Q: What does r²SCAN give for manganese arsenide (MnAs) (Fm$\bar{3}$m)?
A: The magnetization M is 1.99 μ_B/atom.
Experimentally, MnAs (P63/mmc) has a saturation moment per atom of 1.65 μB (0 K, absolute saturation).

Task: estimate the GGA-PBE result for AgCu$_2$La$_2$ (P4/mbm) (in the unit cell of La$_2$Cu$_2$In).
Answer: ⟨d$_{NN}$⟩ 2.872 Å and average distance from the Ag site to its 12 nearest neighbors 3.401 Å

Task: estimate the PBE+D3(BJ) result for SnHfSe$_4$ (P2/m).
Answer: E$_f$ -0.80 eV/atom

Task: estimate the PBE+D3 result for ordered Al$_{0.5}$Ga$_{1.5}$O$_3$ (R3) (+1.6% equibiaxial strain in (10$\bar{1}$0), other strain components zero) (remark: doubtful).
Answer: directional harmonic mean hole mass ⟨1/m$_h$*⟩⁻¹ 1.443 m_e

Task: estimate the rVV10 result for AlCuAg$_2$ (I$\bar{4}$m2).
Answer: E$_f$ -0.03 eV/atom

Q: What does MACE-MPA-0+D3(BJ) (machine-learned potential) give for ZnHgMgTe$_3$ (Cm)?
A: The compression modulus is 44 GPa.

Task: estimate the PBE0 result for Ti$_2$Zr$_3$Hf$_3$O$_{16}$ (C2) (biaxial ε$_∥$ = +1%, (010) plane).
Answer: calculated E$_g$ (direct) 5.867 eV

Task: estimate the GGA-PBE result for TiKOTe (Pmm2).
Answer: a 3.611 Å, length of lattice vector b 4.825 Å, c-axis lattice parameter 6.327 Å, density ρ 3.473 g cm⁻³, ⟨d$_{NN}$⟩ 2.347 Å and minimum first-shell distance around Ti 1.935 Å